DFT results

Calculations on Ca2Ag2Si [C2/c] with r2SCAN yield an average QTAIM charge of Ca of 1.37 e, an average QTAIM charge of Ag of -0.82 e and an average QTAIM charge of Si of -1.09 e.
With r2SCAN, we obtain for Ti$_3$AgS$_6$ [No. 163] an average QTAIM charge of Ag of 0.58 e, an average QTAIM charge of Ti of 1.81 e and an average QTAIM charge of S of -1.00 e.
With r²SCAN + SOC, we obtain for K2ZrV2O8 [P-3] a valence-band spin-splitting energy of 0.00 meV, a VB spin-splitting coefficient α of 0.00 eV Å, a spin-splitting energy ΔE (CB) of 0.00 meV and a spin-splitting coefficient α$_{CB}$ of 0.00 eV Å.
With r2SCAN, we obtain for Au$_3$Ba$_4$Ge$_{20}$ [No. 223] a Ge 4p orbital occupancy per atom of 2.9 and an occupied Ge 4p band center relative to the Fermi level of -3.40 eV.